When CaY2Ge4O12 (Cmme) is calculated with r2SCAN+rVV10, the enthalpy of formation is -2.65 eV atom⁻¹.
When BaCd2O3 (Immm) is calculated with r2SCAN, the enthalpy of formation is -1.77 eV atom⁻¹.
We ran r2SCAN on MgHg2Te3 (Imm2) and found that its enthalpy of formation is -0.48 eV atom⁻¹.
We ran r2SCAN+rVV10 on ZrGe2O6 (P-31m) and found that its enthalpy of formation is -2.51 eV atom⁻¹.
We ran r2SCAN+rVV10 on CdMnGa4Se8 (P-4) and found that its enthalpy of formation is -0.75 eV atom⁻¹.
When Ho2InTe (Cmcm) is calculated with r2SCAN+rVV10, the enthalpy of formation is -1.11 eV atom⁻¹.
We ran HSE06 on Mg3NiO4 (R-3m) and found that its enthalpy of formation is -2.47 eV atom⁻¹.
We ran r2SCANh on HgZn2Se3 (Cc) and found that its enthalpy of formation is -0.69 eV atom⁻¹.
When Mg3Ga4O9 (P-1) is calculated with HSE06, the enthalpy of formation is -2.19 eV atom⁻¹.
Experimentally, TiO (Fm-3m) has a formation enthalpy of -519.7 kJ/mol, or -2.693 eV/atom (cubic, 298 K). We ran PBEsol on TiO (Fm-3m) and found that its enthalpy of formation is -2.44 eV atom⁻¹.
When DyMgAl (P-62m) is calculated with r2SCAN, the enthalpy of formation is -0.36 eV atom⁻¹.
When ordered Sc0.25Al0.75N (I-42m) is calculated with HSE06, the enthalpy of formation is -1.48 eV atom⁻¹.
When Na2Gd2Ti3O10 (I4/mmm) is calculated with r2SCAN, the enthalpy of formation is -3.21 eV atom⁻¹.
We ran r2SCAN on Er2Pd3Ga5 (Cmc21) and found that its enthalpy of formation is -0.79 eV atom⁻¹.
When BaSi7P10 (P1) is calculated with r2SCAN, the enthalpy of formation is -0.37 eV atom⁻¹.
When Ba2SrO3 (Immm) is calculated with r2SCAN+rVV10, the enthalpy of formation is -2.88 eV atom⁻¹.
When Sc4SnS2 (R-3m) is calculated with r2SCAN, the enthalpy of formation is -1.36 eV atom⁻¹.
When Sc2Tc3Si4 (P21/c) is calculated with r2SCAN, the enthalpy of formation is -0.82 eV atom⁻¹.
We ran r2SCAN on Sr2Al2Si3 (C2/m) and found that its enthalpy of formation is -0.37 eV atom⁻¹.
We ran PBEsol on TiV2C (Cmcm) and found that its enthalpy of formation is -0.43 eV atom⁻¹.
When ScTi2W (P4/mmm) (treated as non-magnetic) is calculated with r2SCAN, the enthalpy of formation is 0.11 eV atom⁻¹.
When PrZn2Ge2 (I4/mmm) is calculated with r2SCAN, the enthalpy of formation is -0.46 eV atom⁻¹.
When CdSe (P63mc) is measured, the formation enthalpy is -136 kJ/mol. When CdSe (P3221) is calculated with vdW-DF-cx, the enthalpy of formation is -0.49 eV atom⁻¹.
We ran r2SCAN on HfZr3O (Pm-3m) and found that its enthalpy of formation is -1.18 eV atom⁻¹.
When HgZnSeS (R3m) is calculated with r2SCAN+rVV10, the enthalpy of formation is -0.53 eV atom⁻¹.
We ran r2SCAN on NaDyO2 (I41/amd) and found that its enthalpy of formation is -3.07 eV atom⁻¹.
Measurements on SrAl2O4 (P21) find a formation enthalpy of -2338.9 kJ/mol (298 K). When monoclinic SrAl2O4 is calculated with HSE06, the enthalpy of formation is -3.17 eV atom⁻¹.
We ran r2SCAN on Na4HgIn3 (P-4m2) and found that its enthalpy of formation is -0.26 eV atom⁻¹.
When Y2In2Se (R-3m) is calculated with r2SCAN, the enthalpy of formation is -0.93 eV atom⁻¹.
We ran r2SCAN+rVV10 on CuZnGaSe3 (C2221) and found that its enthalpy of formation is -0.65 eV atom⁻¹.
We ran r2SCAN+D4 on laitakarite (Bi4Se2S) and found that its enthalpy of formation is -0.31 eV atom⁻¹.
We ran r2SCAN on Hf4Zn2O (C2/m) and found that its enthalpy of formation is -0.96 eV atom⁻¹.